Simulation summary

Calculations on HfCp(NMe2)3 adsorbed on chlorinated rutile TiO2(110), with 2.6 terminal Cl and 2.6 bridging Cl per nm² (molecularly adsorbed at 0.87 per nm²) with r2SCAN+rVV10 (remark: the gap nearly closes, so it's sensitive to the cell and method) yield an E_def,surf of 0.22 eV, a molecular deformation energy on adsorption of 0.15 eV, an adsorbate-slab interaction energy, excluding deformation energies of -1.68 eV and a change in nonlocal dispersion energy on adsorption of -0.81 eV.
With r2SCAN+rVV10, we obtain for HNMe2 adsorbed on fluorinated bixbyite In2O3(111), with 3.4 bridging F per nm² (molecularly adsorbed at 0.56 per nm²) an E_def,surf of 0.21 eV, a molecular deformation energy on adsorption of 0.03 eV, an adsorbate-slab interaction energy, excluding deformation energies of -1.84 eV and a change in nonlocal dispersion energy on adsorption of -0.32 eV.
Calculations on GeCl₄ on a suspended single layer of MoS₂ (molecularly adsorbed at 0.72 per nm²) with r2SCAN+rVV10 yield an E_def,surf of 0.00 eV, a molecular deformation energy on adsorption of 0.00 eV, an adsorbate-slab interaction energy, excluding deformation energies of -0.39 eV, a change in nonlocal dispersion energy on adsorption of -0.31 eV, an adsorption-induced change in zero-point energy of 0.01 eV and an ω_max of the adsorbate (harmonic) of 450 cm⁻¹.
Calculations on Mo(NMe2)4 adsorbed on β-Si3N4(0001) with 6.0 NH2 and 6.0 NH per nm² (molecularly adsorbed at 0.67 per nm²) with r2SCAN+rVV10 yield an E_def,surf of 0.01 eV, a molecular deformation energy on adsorption of 0.01 eV, an adsorbate-slab interaction energy, excluding deformation energies of -0.66 eV and a change in nonlocal dispersion energy on adsorption of -0.48 eV.
Calculations on atomic O adsorbed on bare α-Al2O3(0001) (coverage 0.73 per nm²) with r2SCAN+rVV10 yield an E_def,surf of 0.73 eV, an adsorbate-slab interaction energy, excluding deformation energies of -2.77 eV, a change in nonlocal dispersion energy on adsorption of -0.08 eV, an adsorption-induced change in zero-point energy of 0.08 eV and an ω_max of the adsorbate (harmonic) of 916 cm⁻¹.
With r2SCAN+rVV10, we obtain for HCl adsorbed on bare Ge(100), with buckled dimers (p(2×2)) (coverage 0.78 per nm², intact) (remark: at best metastable, as a reacted form is lower in r2SCAN+rVV10) an E_def,surf of 0.08 eV, a molecular deformation energy on adsorption of 0.08 eV, an adsorbate-slab interaction energy, excluding deformation energies of -0.57 eV, a change in nonlocal dispersion energy on adsorption of -0.12 eV, an adsorption-induced change in zero-point energy of 0.02 eV and an ω_max of the adsorbate (harmonic) of 1929 cm⁻¹.
With r2SCAN+rVV10, we obtain for Hf[N(CH3)2]4 on pristine Ir(111) (molecularly adsorbed at 0.98 per nm²) an E_def,surf of 0.38 eV, a molecular deformation energy on adsorption of 3.05 eV, an adsorbate-slab interaction energy, excluding deformation energies of -7.47 eV and a change in nonlocal dispersion energy on adsorption of -1.52 eV.
With r2SCAN+rVV10, we obtain for Ti(NMe2)4 adsorbed on Si(100)-(2×1), with one OH and one H on each dimer, and every OH on the same side of the row (coverage 0.85 per nm², intact) an E_def,surf of 0.32 eV, a molecular deformation energy on adsorption of 0.23 eV, an adsorbate-slab interaction energy, excluding deformation energies of -1.48 eV and a change in nonlocal dispersion energy on adsorption of -0.60 eV.
Calculations on pyridine adsorbed on α-cristobalite SiO2(101) with 2.4 OSiMe3 and 2.4 OH per nm² (molecularly adsorbed at 0.61 per nm²) with r2SCAN+rVV10 (remark: one of several forms of this termination) yield an E_def,surf of 0.26 eV, a molecular deformation energy on adsorption of 0.01 eV, an adsorbate-slab interaction energy, excluding deformation energies of -1.06 eV and a change in nonlocal dispersion energy on adsorption of -0.36 eV.
With r2SCAN+rVV10, we obtain for MoO₂Cl₂ precursor or reactant on an unpassivated β-Mo₂N(001) surface (molecularly adsorbed at 0.69 per nm²) (remark: the surface is metastable, as it has a lower form) an E_def,surf of 0.80 eV, a molecular deformation energy on adsorption of 4.98 eV, an adsorbate-slab interaction energy, excluding deformation energies of -11.55 eV, a change in nonlocal dispersion energy on adsorption of -0.68 eV, an adsorption-induced change in zero-point energy of 0.03 eV and an ω_max of the adsorbate (harmonic) of 727 cm⁻¹.
Calculations on W(CO)₆ on NH-terminated TiN(111), with 1 ML NH in the next-layer N sites (molecularly adsorbed at 1.08 per nm²) with r2SCAN+rVV10 (remark: an idealized termination) yield an E_def,surf of 0.01 eV, a molecular deformation energy on adsorption of 0.02 eV, an adsorbate-slab interaction energy, excluding deformation energies of -0.49 eV and a change in nonlocal dispersion energy on adsorption of -0.37 eV.
Calculations on the AlCl₃/NiO(100) adsorption system with a bare substrate (molecularly adsorbed at 0.73 per nm²) with r2SCAN+rVV10 (remark: no Hubbard U) yield an E_def,surf of 0.55 eV, a molecular deformation energy on adsorption of 0.76 eV, an adsorbate-slab interaction energy, excluding deformation energies of -4.40 eV, a change in nonlocal dispersion energy on adsorption of -0.47 eV, an adsorption-induced change in zero-point energy of 0.04 eV and an ω_max of the adsorbate (harmonic) of 683 cm⁻¹.
Calculations on CF(ads) on surface-fluorinated monoclinic-phase HfO₂(1̄11) with 18.3 F per 100 Å² (molecularly adsorbed at 0.76 per nm²) with r2SCAN+rVV10 (remark: the surface is metastable, as it has a lower form; at best metastable, as a reacted form is lower in r2SCAN+rVV10; a bond of the surface opens) yield an E_def,surf of 2.73 eV, a molecular deformation energy on adsorption of 0.01 eV, an adsorbate-slab interaction energy, excluding deformation energies of -3.98 eV, a change in nonlocal dispersion energy on adsorption of -0.18 eV, an adsorption-induced change in zero-point energy of 0.12 eV and an ω_max of the adsorbate (harmonic) of 1346 cm⁻¹.
Calculations on H₂S/m-WO₃(001) (clean surface) (molecularly adsorbed at 0.92 per nm²) with r2SCAN+rVV10 yield an E_def,surf of 0.18 eV, a molecular deformation energy on adsorption of 0.00 eV, an adsorbate-slab interaction energy, excluding deformation energies of -1.06 eV, a change in nonlocal dispersion energy on adsorption of -0.22 eV, an adsorption-induced change in zero-point energy of 0.09 eV and an ω_max of the adsorbate (harmonic) of 2587 cm⁻¹.
Calculations on NH₂ adsorbed on Si₀.₅Ge₀.₅(100) with OH on the Si and H on the Ge of each dimer, on alternate sides of the row (molecularly adsorbed at 0.82 per nm²) with r2SCAN+rVV10 (remark: one random arrangement of the alloy; at best metastable, as a reacted form is lower in r2SCAN+rVV10; a bond of the surface opens) yield an E_def,surf of 2.45 eV, a molecular deformation energy on adsorption of 0.04 eV, an adsorbate-slab interaction energy, excluding deformation energies of -4.63 eV, a change in nonlocal dispersion energy on adsorption of -0.13 eV, an adsorption-induced change in zero-point energy of 0.17 eV and an ω_max of the adsorbate (harmonic) of 3597 cm⁻¹.
With r2SCAN+rVV10, we obtain for GaMe adsorbed on bare Cu(111) (molecularly adsorbed at 1.14 per nm²) an E_def,surf of 0.01 eV, a molecular deformation energy on adsorption of 0.05 eV, an adsorbate-slab interaction energy, excluding deformation energies of -2.86 eV, a change in nonlocal dispersion energy on adsorption of -0.26 eV, an adsorption-induced change in zero-point energy of 0.07 eV and an ω_max of the adsorbate (harmonic) of 3123 cm⁻¹.